Calculated properties

MACE-MPA-0 (machine-learned potential) gives InB3P2Sb2 in C2 a minimum optical phonon frequency ω_min at the Γ point (imaginary modes negative) of 74.08 cm^-1.

rev-vdW-DF2 gives SrCaC₄N₄S₄ in C2 (remark: doubtful: it includes the strain energy of another functional's geometry) an E_f of -0.53 eV atom⁻¹.

revPBE0 predicts that PbSnSe₂ in R3m has a volume per atom of 30.9 Å³/atom.

r2SCAN+SOC predicts that Pt₅Au in P4/mmm (-1.2% (001) biaxial strain) has a volume per atom of 15.5 Å³/atom.

LDA gives GaAl₂BP₄ in R3m a volume per atom of 17.7 Å³/atom.

r2SCAN+rVV10+SOC gives HfMoSe₃Te in P3m1 a DOS near EF (about ±0.2 eV) of 0.296 states/eV per atom.

optB86b-vdW gives Os₂S₅ in C2/m (remark: doubtful: it includes the strain energy of another functional's geometry) an E_f of -0.06 eV atom⁻¹.

r2SCAN+D3(BJ) gives BeS in P4/nmm a volume per atom of 15.8 Å³/atom.

r2SCAN predicts that MgCr₂O₅ in Cmcm (lattice fixed to that of MgV₂O₅) has a net magnetic moment μ of 0.50 μB per atom.

LDA gives ordered Ga₀.₄Al₀.₆Bi in I4̄m2 an E_f of 0.07 eV atom⁻¹.

PBEsol predicts that LaCo₂Ge₂ in I4/mmm (lattice fixed to that of LaAu₂Ge₂) has a mean ρ0 × λ over crystal directions of 14.67 10⁻¹⁶ Ω m², a resistivity–mean free path product in the basal plane of 15.66 10⁻¹⁶ Ω m² and a ρλ figure of merit for c-axis transport of 13.03 10⁻¹⁶ Ω m².

TM gives LiZrIrSn in F-43m an E_f of -0.83 eV atom⁻¹.

SevenNet-l3i5 (machine-learned potential) predicts that TaCo₂B₂ in I4/mmm (-2.25% (110) biaxial strain) has a volume per atom of 9.5 Å³/atom.

PBEsol+DMFT predicts that tetragonal Fe2B in I4/mcm (at 4 GPa) has a max. long-lived d moment (PM state) of 0.991 μB, a largest unscreened (instantaneous) d-shell local moment of 1.990 μB and a QP mass enhancement of 2.319.

HSE06 gives Rb₂PdF₆ in P3̄m1 (lattice fixed to that of K₂PdF₆) a calculated Eg (direct) of 4.671 eV.

optB88-vdW gives TaNb₂W₃ in P4/mmm a volume per atom of 17.0 Å³/atom.